Calculated properties

* AlB₄P₄Sb (I4̄, no. 82): DFT (r2SCAN) elastic stiffness coefficient c13 77.39 GPa, elastic stiffness coefficient c33 253.8 GPa, elastic stiffness coefficient c44 133.9 GPa, Poisson's ratio νH in the Hill approximation 0.172, calculated Vickers hardness (empirical relation) 16.98 GPa, polycrystalline longitudinal sound velocity 8.822 km/s